Simulation summary

We ran HSEsol on the calcium gallium iodide CaGaI3 (C2/m) and found that its calculated band gap is 3.64 eV.
We ran SCAN+rVV10 on neutral antisite molybdenum on the tellurium sublattice (Mo_{Te}) (site 2 of 6) in WMo3S2Te6 (Cm) (24-atom supercell, referenced to the pure elements) (remark: doubtful: it includes the strain energy of another functional's geometry) and found that its formation energy is 4.21 eV.
When neutral interstitial hydrogen (H_{i}) in cadmium zinc telluride Cd2Zn3Te5 (Cm) (supercell size: 30 atoms) is calculated with r2SCAN (remark: doubtful: two programs disagree under PBEsol), the maximum local spin moment is 0.409 Bohr magnetons.
When intermetallic Ru2Ir2CuAl3 (R-3m) is calculated with HSE06, the density of states within about 0.2 eV of the Fermi energy is 0.443 states/eV per atom.
We ran r²SCAN+D3(BJ) on a two-dimensional (2D) nanosheet of HfTeHI (R3m) (number of layers: 2) and found that its z_max − z_min of the atomic positions is 11.52 Å and its average interlayer spacing is 7.532 Å.
When antimony at the tellurium position (Sb_{Te}) (7-fold site) in potassium sodium platinum telluride KNaPtTe2 (Cmc21) (1 out of 12) is calculated with HSE06, the calculated HOMO-LUMO energy gap ΔE_HL is 0.749 eV, the cell spin magnetic moment is 1 Bohr magnetons and the maximum local spin moment is 0.271 Bohr magnetons.
We ran SevenNet-0 (machine-learned potential) on gallium at the silicon position (Ga_{Si}) (next to 4 Mn and 1 Si) in manganese iron silicide MnFeSi4 (P4/mmm) (1 out of 36) and found that its substitution energy is 0.37 eV.
When Sr4CaB3PN5 (Pm) (middle pair) is calculated with LDA (remark: doubtful: it includes the strain energy of another functional's geometry), the pairwise interaction energy ΔE_int (positive = repulsive) is -1.405 eV.
We ran r2SCAN on a neutral vacant scandium site (Vac_{Sc}) (8-fold site) in intermetallic Sc4Pt2PdAg (R-3m) (32-atom supercell, referenced to the pure elements) and found that its formation energy is 1.99 eV.
When K2Al2As2O (P-1) is calculated with r2SCAN (remark: doubtful), the orientationally averaged effective hole mass (harmonic average) is 0.466 m₀.
When CaIr2Sn2 (Cmme) is calculated with optB88-vdW, the density of states within about 0.4 eV of the Fermi energy is 0.480 states/eV per atom.
When the lithium magnesium platinum antimonide LiMgPtSb (F-43m) is calculated with PBEsol, the density of states within about 0.4 eV of the Fermi energy is 0.152 states/eV per atom.